Simulation summary

Task: estimate the DFT-r2SCAN result for Zn3NiS4 [R3m].
Answer: largest atomic magnetic moment 1.14 μB, spontaneous magnetization 0.00 T, abs(P(EF)) 0.0 % and energy of the lowest non-ferromagnetic order relative to the ferromagnetic state -22 meV per magnetic atom

Q: What does HSEsol give for In3SnTeBr3 [Pmm2]?
A: The total magnetic moment per atom is 0.0 Bohr magnetons per atom.

Q: What does r2SCAN+rVV10 give for Cs2AuVS4 [Fddd]?
A: The first-step O2 uptake by mass is 1.6 %.

Task: estimate the r2SCAN+D4 result for SiH2F2 [P41212].
Answer: volume per atom 14 Å³ per atom